Computed values

1. heavily thallium-doped germanium (Fd-3m, 3.12% of sites substituted, 1.4×10²¹ cm⁻³), regularly spaced neutral dopants, constrained to the pristine r2SCAN cell, no SO coupling, CBM assigned to the L point: HSE06 on r2SCAN geometries (remark: not checked against measurements) hole Fermi energy (E_v − E_F) with the acceptors replaced by host atoms and their holes compensated by jellium 0.492 eV